Calculated properties

ωB97X-D3(BJ) gives the reactant-side complex (gas-phase ligand exchange, BBr(CH₂CH₃)₂ + Zn(C₂H₅)₂ → B(CH₂CH₃)₃ + Zn(C₂H₅)Br) (singlet) a Zn-Br distance (bond that the reaction forms) of 3.02 Å and a Zn-Br Mayer bond order (bond that the reaction forms) of 0.10.